Calculated properties

compound; space group; system; functional; ΔE_H* (r2SCAN) [eV]
(001) Mn3Fe7B10 surface; Pccn, #56; slab: large; r2SCAN meta-GGA; -0.05
(130) Hf3ZnO surface; Cmcm, #63; -; r2SCAN meta-GGA; -1.22